DFT results

compound; symmetry; system; method; remark; result
ZrSiO; P4/nmm, No. 129; -; PW91; -; density of states within about 0.2 eV of the Fermi level 0.178 states/eV per atom
B2 AuMg; Pm-3m; -; LDA; -; "density of states within about 0.2 eV of the Fermi level 0.289 states/eV per atom; mean Fermi velocity 13.36 10⁵ m/s"
manganese cobalt telluride MnCoTe2; P-3m1, No. 164; -; PBE; doubtful; "density of states within about 0.2 eV of the Fermi level 0.975 states/eV per atom; mean Fermi velocity 3.051 10⁵ m/s; spin polarisation near the Fermi level -46.26 %"
Al4AsN3; Cm, No. 8; -; LDA; -; density of states within about 0.2 eV of the Fermi level 0.052 states/eV per atom
Ti-Ta-Mo compound TiTaMo2; Fm-3m, No. 225; -; r2SCAN; -; "density of states within about 0.2 eV of the Fermi level 1.180 states/eV per atom; mean Fermi velocity 5.014 10⁵ m/s"
InPbAsI2; P-6m2, No. 187; at the lattice parameters of YPbAsI2; r2SCAN+rVV10; doubtful; density of states within about 0.2 eV of the Fermi level 0.154 states/eV per atom
V8CP; P4/mmm, No. 123; under an applied pressure of 6 GPa; r2SCAN; -; density of states within about 0.2 eV of the Fermi level 1.091 states/eV per atom
Ag2Ta2P3Cl3; Amm2; -; revPBE; -; density of states within about 0.2 eV of the Fermi level 0.488 states/eV per atom
Mn2OS; P-6m2; at 10 GPa; LAK; -; "density of states within about 0.2 eV of the Fermi level 0.068 states/eV per atom; spin polarisation near the Fermi level -0.42 %; largest spin moment on one atom 4.495 μB"
SrNbO2Se; P4/mmm, No. 123; -; LDA; -; density of states within about 0.2 eV of the Fermi level 0.306 states/eV per atom
cobalt silicide CoSi; P63/mmc, No. 194; -; TPSS; -; density of states within about 0.2 eV of the Fermi level 0.486 states/eV per atom
In3AlAs3Bi; R3m; -; PBE; -; density of states within about 0.2 eV of the Fermi level 0.098 states/eV per atom
niobium selenide NbSe2; -; ultrathin sheet, uniaxially strained in-plane by +1.2%, normal to a shortest lattice vector; GFN1-xTB (tight binding); -; "density of states within about 0.2 eV of the Fermi level 1.160 states/eV per atom; energy relative to the unstrained cell -20.16 meV/atom; uniaxial stress, positive in tension -1.276 N/m"
ordered Zr0.25Ti0.75Si; Pmm2, No. 25; -; PBE; -; density of states within about 0.2 eV of the Fermi level 0.482 states/eV per atom
Be-Al compound BeAl; P-6m2, No. 187; -; r2SCAN; -; "density of states within about 0.2 eV of the Fermi level 0.369 states/eV per atom; mean Fermi velocity 12.14 10⁵ m/s"
Pt-Ni compound PtNi5; Cmmm, No. 65; +2% [001] uniaxial strain, lateral dimensions fixed; PBE; -; "density of states within about 0.2 eV of the Fermi level 1.672 states/eV per atom; spin polarisation near the Fermi level -76.25 %; largest spin moment on one atom 0.694 μB; energy relative to the unstrained cell 3.784 meV/atom; uniaxial stress, positive in tension 5.320 GPa"